First-principles data

[GGA-PBEsol] Co2Ni2SiGe3 [P1], 2 + 2 superlattice: density of electronic states g(E) within roughly 0.4 eV on either side of the Fermi level = 0.371 states/eV per atom
[GGA-PBE] AgSn [R-3m]: density of electronic states g(E) within roughly 0.4 eV on either side of the Fermi level = 0.317 states/eV per atom
[r2SCAN+D3(BJ)] NbMoSe2S2 [Cm], 1 + 1 superlattice (remark: doubtful): density of electronic states g(E) within roughly 0.4 eV on either side of the Fermi level = 0.427 states/eV per atom
[LDA] HfZrV2Si2Ge2 [Pmm2], 2 + 2 superlattice: density of electronic states g(E) within roughly 0.4 eV on either side of the Fermi level = 0.776 states/eV per atom
[PBE+D3(BJ)] AuAgInSn [Pmm2], 1 + 1 superlattice: density of electronic states g(E) within roughly 0.4 eV on either side of the Fermi level = 0.335 states/eV per atom
[GGA-PBE] Pt2S2SeTe [Pm]: density of electronic states g(E) within roughly 0.4 eV on either side of the Fermi level = 0.240 states/eV per atom
[PW91] Ta2MoWN4 [P-6m2], 2 + 2 superlattice: density of electronic states g(E) within roughly 0.4 eV on either side of the Fermi level = 0.408 states/eV per atom
[rSCAN] fcc Cu: density of electronic states g(E) within roughly 0.4 eV on either side of the Fermi level = 0.279 states/eV per atom
[AM05] LaAg2 [P6/mmm]: density of electronic states g(E) within roughly 0.4 eV on either side of the Fermi level = 0.785 states/eV per atom
[GGA-PBEsol] Mg2Cu4SnSi [P-3m1], 2 + 2 superlattice: density of electronic states g(E) within roughly 0.4 eV on either side of the Fermi level = 0.236 states/eV per atom
[r²SCAN] Ga3AlN2Sb2 [Cm]: density of electronic states g(E) within roughly 0.4 eV on either side of the Fermi level = 0.192 states/eV per atom
[GGA-PBEsol] VCrMo2N4 [P-3m1], 2 + 2 superlattice (remark: doubtful): density of electronic states g(E) within roughly 0.4 eV on either side of the Fermi level = 0.553 states/eV per atom